Computed values

| Crystal | Symmetry | System | Functional | Remark | log10 of the vacancy-to-host-atom ratio at which half of the phosphorus is trapped at 100 °C | log10 of the vacancy-to-host-atom ratio at which half of the phosphorus is trapped at 400 °C | log10 of the vacancy-to-host-atom ratio at which half of the phosphorus is trapped at 800 °C |
|---|---|---|---|---|---|---|---|
| cobalt monoaluminide | Pm3̄m | P at a vacancy trap on the Al sublattice | PBEsol on rescaled r2SCAN geometries | not checked against measurements; run without spin, though r2SCAN would give the crystal moments; the small cell strains the interstitial, raising its energy | -110.1 | -60.9 | -38.1 |
| platinum | Fm3̄m | bound vacancy–phosphorus pair | r2SCAN+rVV10 on rescaled r2SCAN geometries | not checked against measurements; run without spin, though r2SCAN would give the crystal moments | -19.7 | -11.7 | -8.0 |